CaMg5Sb4 (P-3m1) was studied in r2SCAN+rVV10, where its rms displacement along one axis at 0 K (Ca) equals 0.056 Å, its rms displacement along one axis at 0 K (Mg) equals 0.064 Å and its rms displacement along one axis at 0 K (Sb) equals 0.041 Å. TaFeB (P-62m) was studied in r2SCAN, where its rms displacement along one axis at 0 K (Ta) equals 0.025 Å, its rms displacement along one axis at 0 K (Fe) equals 0.035 Å and its rms displacement along one axis at 0 K (B) equals 0.055 Å. Mg2FeF6 (P42/mnm) was studied in r2SCAN+U, where its rms displacement along one axis at 0 K (Mg) equals 0.050 Å, its rms displacement along one axis at 0 K (Fe) equals 0.042 Å and its rms displacement along one axis at 0 K (F) equals 0.061 Å. Within r2SCAN, modified-fluorite ruthenium dioxide is found to have a rms displacement along one axis at 0 K (Ru) of 0.028 Å and a rms displacement along one axis at 0 K (O) of 0.048 Å. Within r2SCAN, MgPdF6 (P-31c) is found to have a rms displacement along one axis at 0 K (Mg) of 0.052 Å, a rms displacement along one axis at 0 K (Pd) of 0.033 Å and a rms displacement along one axis at 0 K (F) of 0.061 Å. Within r2SCAN+U, MgCrBO4 (Pnma) is found to have a rms displacement along one axis at 0 K (Mg) of 0.048 Å, a rms displacement along one axis at 0 K (Cr) of 0.035 Å, a rms displacement along one axis at 0 K (B) of 0.049 Å and a rms displacement along one axis at 0 K (O) of 0.049 Å. GeO2 (I-42d) was studied in r2SCAN, where its rms displacement along one axis at 0 K (Ge) equals 0.040 Å and its rms displacement along one axis at 0 K (O) equals 0.063 Å. calcium lanthanum sulfide (CaLa2S4) (I-42d) was studied in r2SCAN, where its rms displacement along one axis at 0 K (Ca) equals 0.056 Å, its rms displacement along one axis at 0 K (La) equals 0.036 Å and its rms displacement along one axis at 0 K (S) equals 0.053 Å. full-Heusler Ru2TiSi was studied in r2SCAN, where its rms displacement along one axis at 0 K (Ru) equals 0.030 Å, its rms displacement along one axis at 0 K (Ti) equals 0.037 Å and its rms displacement along one axis at 0 K (Si) equals 0.046 Å. Within r2SCAN, CuZnCr4S8 (F-43m) is found to have a rms displacement along one axis at 0 K (Cu) of 0.046 Å, a rms displacement along one axis at 0 K (Zn) of 0.045 Å, a rms displacement along one axis at 0 K (Cr) of 0.043 Å and a rms displacement along one axis at 0 K (S) of 0.048 Å. Within r2SCAN, hexagonal K2SiF6 (P63mc) is found to have a rms displacement along one axis at 0 K (K) of 0.062 Å, a rms displacement along one axis at 0 K (Si) of 0.048 Å and a rms displacement along one axis at 0 K (F) of 0.068 Å. Within r2SCAN, Sr2VO4Cl (Pbcm) is found to have a rms displacement along one axis at 0 K (Sr) of 0.042 Å, a rms displacement along one axis at 0 K (V) of 0.039 Å, a rms displacement along one axis at 0 K (O) of 0.061 Å and a rms displacement along one axis at 0 K (Cl) of 0.064 Å. Within r2SCAN, CaSnWO6 (P-31c) is found to have a rms displacement along one axis at 0 K (Ca) of 0.050 Å, a rms displacement along one axis at 0 K (Sn) of 0.034 Å, a rms displacement along one axis at 0 K (W) of 0.030 Å and a rms displacement along one axis at 0 K (O) of 0.056 Å. Within r2SCAN, Zr3Ge (P42/n) is found to have a rms displacement along one axis at 0 K (Zr) of 0.038 Å and a rms displacement along one axis at 0 K (Ge) of 0.038 Å. Within r2SCAN+rVV10, Ba2ZnBi2 (Ibam) is found to have a rms displacement along one axis at 0 K (Ba) of 0.043 Å, a rms displacement along one axis at 0 K (Zn) of 0.050 Å and a rms displacement along one axis at 0 K (Bi) of 0.037 Å. Within r2SCAN+U, BiCoO(AsO4) (P-1) is found to have a rms displacement along one axis at 0 K (Bi) of 0.032 Å, a rms displacement along one axis at 0 K (Co) of 0.043 Å, a rms displacement along one axis at 0 K (As) of 0.036 Å and a rms displacement along one axis at 0 K (O) of 0.059 Å.